m-HfO$_2$, Mo in an interstitial position, total magnetization (μB): 0 for q = +6, 1 for q = +5
functional: DFT (r2SCAN)
remark: an unsure charge correction; one charge would lose its carrier to a band
ΔQ in the one-dimensional configuration coordinate diagram (+6/+5): 2.03 amu^½ Å
max. atomic displacement, +6/+5: 0.10 Å

beta-Si$_3$N$_4$, Cd at the Si position, total magnetization (μB): 1 for q = +1, 2 for q = 0
functional: HISS
remark: the spin is unsure
ΔQ in the one-dimensional configuration coordinate diagram (+1/0): 4.46 amu^½ Å
max. atomic displacement, +1/0: 0.79 Å

4H-SiC (P63mc), F on C's site next to a vacancy of Si, on the hexagonal site of Si and the quasi-cubic site of C, net spin 1 μB at charge -2 and 0 μB at charge -3, in a metastable form at charge -3
functional: DFT (r2SCAN)
ΔQ in the one-dimensional configuration coordinate diagram (-2/-3): 0.86 amu^½ Å
max. atomic displacement, -2/-3: 0.09 Å

alpha-Al$_2$O$_3$, Ir in an interstitial position, total magnetization (μB): 1 for q = +2, 0 for q = +1
functional: DD-r²SCAN
ΔQ in the one-dimensional configuration coordinate diagram (+2/+1): 4.67 amu^½ Å
max. atomic displacement, +2/+1: 0.29 Å

C (Fd$\bar{3}$m), F on a lattice site, total magnetization (μB): 1 for q = 0, 2 for q = -1
functional: HISS
remark: may be a broken-symmetry spin state
ΔQ in the one-dimensional configuration coordinate diagram (0/-1): 0.46 amu^½ Å
max. atomic displacement, 0/-1: 0.07 Å

InGaZnO4 (P2/m), Os on Ga's site, with its cations ordered, net spin 2 μB at charge +1 and 3 μB at charge 0
functional: DFT (r2SCAN)
remark: one charge would lose its carrier to a band
ΔQ in the one-dimensional configuration coordinate diagram (+1/0): 3.16 amu^½ Å
max. atomic displacement, +1/0: 0.18 Å

quartz (SiO$_2$) (P3$_2$21), N in an interstitial position, total magnetization (μB): 1 for q = 0, 0 for q = -1
functional: HISS
ΔQ in the one-dimensional configuration coordinate diagram (0/-1): 6.75 amu^½ Å
max. atomic displacement, 0/-1: 0.48 Å

Si, Nb in an interstitial position, total magnetization (μB): 3 for q = +2, 2 for q = +1
functional: HISS
ΔQ in the one-dimensional configuration coordinate diagram (+2/+1): 0.91 amu^½ Å
max. atomic displacement, +2/+1: 0.06 Å

monoclinic ZrO$_2$ (P2$_1$/c), Ge at the Zr position, total magnetization (μB): 1 for q = -1, 0 for q = -2
functional: hybrid DFT (HSE06)
remark: one charge is never the lowest (negative U)
ΔQ in the one-dimensional configuration coordinate diagram (-1/-2): 1.86 amu^½ Å
max. atomic displacement, -1/-2: 0.15 Å

interstitial O near the interface of amorphous HfO2 on amorphous InGaZn4O7, 3.1 Å into the amorphous InGaZn4O7 from interface 1, bonded to 1 Ga + 1 In + 2 Zn at charge 0, bonded to 1 Ga + 1 In + 2 Zn at charge -2
functional: hybrid DFT (HSE06)
remark: one site in one model; the glass itself may hold the carrier; includes a wider rearrangement of the stack; this method missed its lab check; includes rebonding
ΔQ = (Σ m$_i$ ΔR_i²)^½ between charge states 0 and -2: 9.3 amu^½ Å

gallium nitride (GaN), Ga vacancy defect neighboring H in an interstitial position, total magnetization (μB): 2 for q = 0, 1 for q = -1
functional: DD-r²SCAN
remark: the spin is unsure
ΔQ in the one-dimensional configuration coordinate diagram (0/-1): 1.83 amu^½ Å
max. atomic displacement, 0/-1: 0.15 Å

wurtzite AlN (P63mc), Be on Al's site next to a vacancy of Al, net spin 0 μB at charge -2 and 1 μB at charge -3
functional: hybrid DFT (HSE06)
remark: the spin is unsure; may be a broken-symmetry spin state; the pair isn't bound at some charges
ΔQ in the one-dimensional configuration coordinate diagram (-2/-3): 1.31 amu^½ Å
max. atomic displacement, -2/-3: 0.14 Å

H_i point defect near the interface of a-Al$_2$O$_3$ on a-SiO$_2$, 4.9 Å from interface 2 in a-Al$_2$O$_3$, bonded to 1 O for q = +1 and to 2 Al for q = -1
functional: hybrid DFT (HSE06)
remark: one site in one model; includes a wider rearrangement of the stack; not converged with the cell's size; this method missed its lab check; includes rebonding
ΔQ = (Σ m$_i$ ΔR_i²)^½ between charge states +1 and -1: 20.6 amu^½ Å

Ge, Ga-vacancy complex, total magnetization (μB): 1 for q = -2, 0 for q = -3
functional: DD-r²SCAN
remark: depends on the cell's size
ΔQ in the one-dimensional configuration coordinate diagram (-2/-3): 1.93 amu^½ Å
max. atomic displacement, -2/-3: 0.09 Å

zincblende Si$_{0.5}$Ge$_{0.5}$, Si interstitial, ordered compound, not a random alloy, M$_{tot}$(q = +2) = 0 μB, M$_{tot}$(q = +1) = 1 μB
functional: DFT (r2SCAN)
remark: it has rearranged away from the named sites; one charge is never the lowest (negative U)
ΔQ in the one-dimensional configuration coordinate diagram (+2/+1): 7.33 amu^½ Å
max. atomic displacement, +2/+1: 0.67 Å

C-for-Si substitution in the near-interface region of SiO$_2$ on polar-oriented 4H-SiC, 0.8 Å into the 4H-SiC from interface 1, the Si face, (0001), of 4H-SiC against SiO2, at a site bonded to 3 C + 1 O
functional: hybrid DFT (HSE06)
remark: one site in one model; includes a wider rearrangement of the stack; this method missed its lab check; includes rebonding
ΔQ = (Σ m$_i$ ΔR_i²)^½ between charge states +2 and 0: 15.2 amu^½ Å

interstitial H near the interface of SiO2 on Si(110), 0.2 Å into the Si from interface 1, bonded to 1 Si at charge +1, bonded to 1 Si at charge -1
functional: hybrid DFT (HSE06)
remark: one site in one model; its depth differs with its charge; this method missed its lab check; includes rebonding
ΔQ = (Σ m$_i$ ΔR_i²)^½ between charge states +1 and -1: 11.0 amu^½ Å